DFT results

When gaseous CH2Br⁺ (singlet, cation of: bromomethyl radical) is calculated with ωB97X-D3(BJ), the ZPE is 0.674 eV.
We ran ωB97X-D3(BJ) on gaseous WI5⁻ (triplet, anion of: tungsten pentaiodide) and found that its ZPE is 0.089 eV, its lowest harmonic frequency is 33 cm^-1 and its highest vibrational frequency in the harmonic approximation is 237 cm^-1.